amorphous SiO2 with 1.4 free OH per nm², etch step (*O)3Si(OH) + HF(g) → (*O)3SiF + H2O(g) (HF replacing OH), at the Si that starts bonded to O at 1.62, O at 1.63, O at 1.65 and O at 1.66 Å, whose 1.62 Å bond breaks, 1.45 nm² cell; transition-state theory on RPBE//r²SCAN+rVV10 (remark: r2SCAN+rVV10 missed its lab check on barriers; one patch of a glass that a learned potential made; one site of one small amorphous model; the surface is metastable, as it has a lower form); log10 of the reaction rate per free site in s⁻¹ from the gas phase at 1 Torr and 25 °C: -12.3; log10 of the reaction rate per free site in s⁻¹ from the gas phase at 1 Torr and 250 °C: -6.0; log10 of the reaction rate per free site in s⁻¹ from the gas phase at 1 Torr and 600 °C: -2.6; log10(k/s⁻¹) for barrier crossing from the adsorbed state at 25 °C: -4.9
AlMe3 adsorbed on bare tetragonal SrTiO3(001), SrO-ended, coverage 0.83 per nm², intact; r²SCAN+rVV10 (remark: the real surface's reconstruction is left out); deformation energy of the surface: 0.34 eV; adsorbate distortion energy: 0.79 eV; adsorbate-surface interaction energy E<sub>int</sub> at the adsorbed geometry: -4.33 eV; E<sub>ads</sub>,nl (nonlocal dispersion part of the adsorption energy): -0.37 eV
amorphous oxide of In and Ga in the atomic ratio 1:1, Ga atom (bonded to 4 O at 1.81 to 1.86 Å) (the higher in coupling of 2 such), defect-free, quenched sample 2; r²SCAN with semicore states (remark: such values missed their lab check; a learned potential made the glass); ⁷¹Ga quadrupolar coupling constant C_Q: 11.8 MHz
amorphous indium gallium zinc oxide with an atomic ratio of In:Ga:Zn = 3:1:2, O atom (bonded to 2 In, 1 Ga and 1 Zn at 1.84 to 2.36 Å), defect-free, quenched sample 2; r²SCAN (remark: such values missed their lab check; a learned potential made the glass); C_Q(¹⁷O): 3.27 MHz; EFG asymmetry parameter η: 0.64
amorphous Al<sub>2</sub>O<sub>3</sub> with 7.2 OH/nm², reaction O-H* + AlMe2(OiPr) → O-AlMe2* + iPrOH (AlMe2(OiPr) = isopropoxodimethylaluminium) at a full inhibitor layer of acetic acid (bound by AcOH + OH* → C2H3O2* + H2O; 5.4 per nm²), less one molecule per cell,, 1.11 nm² cell, gas at 10 Pa; transition-state theory on optB88-vdW//r²SCAN+rVV10 (remark: not checked against measurements; one patch of a glass that a learned potential made; the reference layer relaxed to a lower form; the slab has a lower form; with estimated vibrations); log10[k(250 °C)/s⁻¹] for the adsorbed precursor state reacting: -2.8
zincite (zinc(II) oxide), zinc-vacancy-assisted migration of zinc-site silicon, path: the lowest for long-range travel within one plane, charge 0; r²SCAN (remark: a rival form or path lies close; not checked against measurements); lowest principal value of the elastic dipole difference, saddle point minus orientation-averaged ground state (positive = expansive): -8.2 eV; second-largest eigenvalue of the migration dipole tensor P<sub>sad</sub> − ⟨P<sub>gs</sub>⟩, ground state averaged over its orientations, positive sign for dilation: -1.4 eV; highest principal value of the activation elastic dipole tensor (saddle point minus orientation-averaged ground state, positive for expansion): 1.1 eV
gaseous ZnMe(SiH3), name: methyl(silyl)zinc; binary-encounter-Bethe (BEB) theory on Hartree-Fock orbitals with an ωB97M-V threshold (remark: not checked against measurements); maximum total electron ionization cross section σ<sub>max</sub>: 10.5 Å²; energy of the electron-impact ionisation cross-section maximum: 67 eV
surface reaction Si<sub>2</sub>H<sub>6</sub>* → SiH<sub>3</sub>SiH<sub>2</sub>* + H* on the Si-terminated MnP-type RhSi(011) surface (axes b < a < c); RPBE//rev-vdW-DF2 (remark: not checked against measurements; an adsorbate has partly split); reaction energy with each species adsorbed separately: -1.09 eV
orthorhombic titanium disilicide (Fddd), random distribution of B on the Si sublattice, 2.9 per 100 lattice sites, or 4% of the Si sites; PBEsol; typical nearest-neighbor distance d(B–B): 4.86 Å; typical shortest B–Ti distance for each B atom: 2.45 Å; typical shortest B–Si distance for each B atom: 2.31 Å; typical nearest-neighbor distance d(Ti–Ti): 3.15 Å; typical shortest Ti–Si distance for each Ti atom: 2.52 Å; typical nearest-neighbor distance d(Si–Si): 2.51 Å
AlMe2Cl adsorbed on bare hexagonal La2O3(0001), coverage 0.83 per nm², intact; RPBE-D3//r²SCAN+rVV10 (remark: not checked against measurements); E<sub>ad</sub> with ½ E([AlMe2Cl]2) as the gas-phase reference: -1.69 eV
a free-standing (100) film of 6 cation layers cut from antipolar orthorhombic (Pbca) HfO2, indexed on a 10.0 × 5.2 × 5.0 Å cell, with 1 H2O taken up on each face per 26 Å² cell; r²SCAN+rVV10 (remark: not checked against measurements); surface stress f<sub>xx</sub> (x along the 5.04 Å cell edge, tensile > 0): -3.01 N/m; in-plane surface stress normal to the 5.04 Å lattice vector (positive = tensile): 0.41 N/m; absolute in-plane shear surface stress parallel to the 5.04 Å cell edge: 0.33 N/m
freestanding Hf<sub>0.5</sub>Zr<sub>0.5</sub>O<sub>2</sub> membrane with (111) faces and 5 cation layers, derived from the polar oIII polymorph (Pca2_1), polar axis c, Hf and Zr in alternate planes, with 5 H2O taken up on each face per 45 Å² cell; r²SCAN+rVV10 (remark: not checked against measurements); E(parent bulk) − E(monoclinic P21/c bulk): 38.7 meV per cation
[Sn(C<sub>3</sub>H<sub>4</sub>N<sub>2</sub>)(H<sub>2</sub>O)<sub>3</sub>]2+ (solvent: water), distorted seesaw, singlet, ligand bound by 1 ring N, protonated at ring N; ligand, in any protonation state: imidazole; ωB97M-V/SMD//B3LYP-D4 with no outer waters; HOMO energy: -9.593 eV; energy of the lowest unoccupied molecular orbital (which may be diffuse): 0.333 eV; solvation free energy (continuum model): -852.3 kJ mol⁻¹; dipole moment (origin at the center of mass): 9.62 D
a 2-atom Cu cluster on W(110), with half a layer of O in threefold hollows (2×1), lowest form found, unreacted with the surface; RPBE (remark: the same calculation in r2SCAN+rVV10 missed its lab check); −E<sub>form</sub> per atom of the adsorbed cluster, relative to isolated adatoms (positive = stable): 0.13 eV; energy to remove one atom from the cluster as an isolated adatom: 0.25 eV; energy per atom relative to the bulk metal: 0.59 eV; binding energy per atom relative to free atoms (positive = bound): 2.45 eV
polar Pca2₁ Hf<sub>0.5</sub>Zr<sub>0.5</sub>O<sub>2</sub> containing Ba on 3.12% of cation sites together with compensating O-site vacancies on 1.56% of O sites, (001) film at +1% biaxial strain, one quasi-random Zr16Hf15BaO63 cell, single domain, axis 1 the long one and 3 along the polarization as counted from fluorite; r²SCAN (remark: not checked against measurements); stiffness matrix element C44: 84 GPa; stiffness matrix element C55: 71 GPa; stiffness matrix element C66: 103 GPa
hydrogen-terminated 4H-SiC(0001) surface, reaction SiH2Cl2(g) + H* → SiH2Cl* + HCl(g) (exchange with a surface group; the two bonds swap partners) at a surface Si atom, 0.98 nm² cell; r²SCAN+rVV10; Bader partial charge of the reacting hydrogen atom at the transition state: -0.34 e; Bader partial charge of the reacting chlorine atom at the transition state: -0.51 e
beta-gallia, carbon at the oxygen position complexed with an oxygen vacancy, charge 0, on the Ga site with 4 O at 1.84 to 1.87 Å, the O site with 3 Ga at 1.84 to 1.94 Å and the O site with 4 Ga at 1.87 to 2.07 Å, atom: C with 4 Ga at 1.92 to 1.96 Å, part of the defect; r²SCAN ΔSCF (remark: such values missed their lab check; less sure, as charge may have moved towards the hole); ΔE<sub>B</sub>(C 1s) relative to C_i (q = +4): -10.56 eV; core-hole screening contribution to the C 1s binding-energy shift with respect to the carbon interstitial with charge +4: -1.28 eV
Nb–Tl pair (neutral atoms, isolated), lowest electronic state found, relative to the separate atoms; scalar-relativistic LDA (remark: not checked against measurements); potential energy of interaction with the atoms 0.35 Å apart: 11068.3 eV; potential energy of interaction with the atoms 0.4 Å apart: 7614.0 eV; potential energy of interaction with the atoms 0.45 Å apart: 5318.6 eV; potential energy of interaction with the atoms 0.5 Å apart: 3797.6 eV; potential energy of interaction with the atoms 0.6 Å apart: 2086.9 eV; potential energy of interaction with the atoms 0.7 Å apart: 1219.8 eV
Rh(C<sub>2</sub>H<sub>4</sub>)Cl<sub>2</sub> adsorbed on the Al/Rh-terminated RhAl(110) surface; RPBE//rev-vdW-DF2 (remark: the same calculation in rev-vdW-DF2 missed its lab check; some starts fell apart, so it may be short-lived); formation energy referenced to solid Rh and gas-phase CH<sub>4</sub>, HCl and H<sub>2</sub>: 1.38 eV
amorphous InGaZnO4 (cooled at 270 K/ps), Zn atom (bonded to 4 O; 3.88 Å from the defect) at an O vacancy holding two H (charge +2; as one H on metal and a hydroxyl; the missing O was bonded to 2 In, 1 Ga and 1 Zn; nearest metals Ga at 1.7 Å, Zn at 2.2 Å, In at 2.3 Å, In at 2.3 Å and In at 3.7 Å); r²SCAN (remark: not checked against measurements; a learned potential made the glass; without the cell's charged background, about 0.2 eV higher per unit of positive charge; with the core hole its sign may differ); ΔE<sub>B</sub>(Zn 1s, initial state) with respect to the pristine-film Zn average: 0.10 eV; initial-state Zn 1s core-level binding energy shift relative to the same atom in the defect-free structure: 0.32 eV
gaseous HfO(OH)⁻, anion of: hydroxooxohafnium; ωB97M-V//ωB97X-D3(BJ); spin multiplicity of the lowest electronic state: 1
gas-phase silylation WH2Cp2 + SiH2Cl2 → WH(SiHCl2)Cp2 + H2; ωB97X-D3(BJ); ΔS<sub>r</sub>(T = 298 K, P = 1 bar): -47.4 J/(mol K); zero-point energy correction to the reaction enthalpy: -12.0 kJ mol⁻¹
Ta_Al defect 4.2 Å beneath the Al/Ni-terminated (110) surface of NiAl; BEEF-vdW on rescaled rev-vdW-DF2 geometries (remark: the same calculation in rev-vdW-DF2 missed its lab check on pure metals); substitutional formation energy E<sub>form</sub> (Ta supplied by solid tantalum, Al removed to solid aluminum): 1.40 eV
gas-phase dissociative electron attachment e⁻ + Mo(NtBu)2Cl → Mo(NtBu)Cl + NtBu⁻; B2GP-PLYP-D3(BJ)//ωB97X-D3(BJ) (remark: not checked against measurements; spin-contaminated); 0 K thermochemical limit for the reaction: 4.63 eV
the gas-phase dissociative ionization e⁻ + ZrF(NH2) → Zr(NH2) + F⁺ + 2 e⁻; CCSD(T)//ωB97X-D3(BJ) (remark: not checked against measurements; a ground state's spin is unsure); 0 K thermochemical limit for the reaction: 23.86 eV
CoCp(CO)2 adsorbed on bare Mo(110), coverage 0.89 per nm², intact; rev-vdW-DF2; minimum C-Mo distance between adsorbate C and surface Mo: 2.10 Å
bare Rh(111), C atom (bonded to 3 F and C; C-F 1.34 to 1.35 Å, C-C 1.51 Å) of intact adsorbed hexafluoroacetylacetone (enol), coverage 1.01 per nm²; r²SCAN+rVV10; Δz above the uppermost heavy atom of the adsorbate-free surface: 3.0 Å
CH2CHCH2 adsorbed on Co/Si-terminated CoSi(100) precovered with 8.5 SiCl per nm², 1.17 nm² cell; rev-vdW-DF2 (remark: this method missed its lab check on clean surfaces; the program warned about an electronic state; an adsorbed state may be short-lived; the search may have missed a lower arrangement of the layer); formation energy relative to CH<sub>4</sub>(g) and H<sub>2</sub>(g): 4.09 eV
reaction 5/2 Mo3Si(s) + Si2H6(g) → 3/2 Mo5Si3(s) + 3 H2(g); r²SCAN+rVV10//rev-vdW-DF2 (remark: not checked against measurements); reaction energy from total electronic energies: -2.01 eV; Gibbs free energy of reaction at 200 °C and 1 bar partial pressure of each gas: -3.03 eV; Gibbs free energy of reaction at 300 °C and 1 bar partial pressure of each gas: -3.21 eV; Gibbs free energy of reaction at 400 °C and 1 bar partial pressure of each gas: -3.41 eV
amorphous TiO2 with 4.1 OH per nm², reaction O-H* + Ru(EtCp)2 → O-Ru(EtCp)* + EtCpH (Ru(EtCp)2 = bis(ethylcyclopentadienyl)ruthenium) at a full inhibitor layer of pyridine (bound by pyridine + H* → C5H6N*; 1.4 per nm²), 1.46 nm² cell; r²SCAN+rVV10 (remark: not checked against measurements; one patch of a glass that a learned potential made; the reference layer relaxed to a lower form); apparent barrier (transition state vs. separated reactants): 1.32 eV; activation energy from the adsorbed state: 2.30 eV; ΔE‡ shift of the TS level by the inhibitor (inhibited − uninhibited, best site on each): 0.92 eV; adsorbed-product state energy with respect to the isolated reactants: 0.58 eV; E(separated products) − E(separated reactants): 1.49 eV
the reaction CH3N(CH2)NH2* → CH2N(CH2)NH2* + H* on Cu(111); harmonic transition-state theory on RPBE//rev-vdW-DF2; log10(k<sub>1</sub>/s⁻¹), forward step, T = 200 °C: 7.5; log10(k<sub>1</sub>/s⁻¹), forward step, T = 300 °C: 8.7; log10(k<sub>1</sub>/s⁻¹), forward step, T = 400 °C: 9.6; log10(k<sub>rev</sub>/s⁻¹) at 300 °C, per site at unit coverages: 12.4
amorphous indium gallium zinc oxide with an atomic ratio of In:Ga:Zn = 2:2:1, O atom (bonded to 3 In and 1 Ga at 1.99 to 2.58 Å), defect-free, quenched sample 5; r²SCAN with semicore states (remark: such values missed their lab check; a learned potential made the glass); C_Q(¹⁷O): 3.29 MHz